formula & system & method & remark & result \\
\hline
β-Si3N4 (0001) with surface densities of 6.0 nm⁻² for NH2 and 6.0 nm⁻² for NH & surface N atom (bonded to 2 H and Si, and to Ir of the adsorbate; 0.3 Å above the adsorbate-free surface's top heavy atom) beside the adsorbed product of the step N-H* + Ir(acac)3 → N-Ir(acac)2* + Hacac, adsorption density 0.67 nm⁻² & PBEsol ΔSCF on r2SCAN+rVV10 geometries & its lab check passed, but had no case like this; the product may have lower forms & E_B(N 1s) (adsorbate-free surface E_vac = 0, calibrated to one experimental line) 403.44 eV; N 1s chemical shift referenced to the substrate's own N 1s line 2.88 eV \\
Ru(0001)-(2×2) with 0.25 ML of O in hcp sites & N atom (bonded to 2 C and Si) of intact adsorbed SiMe3(NMe2), adsorption density 0.99 nm⁻² & RPBE ΔSCF on r2SCAN+rVV10 geometries & its lab check passed, but had no case like this & E_B(N 1s) (E_F = 0, calibrated to one experimental line) 398.41 eV \\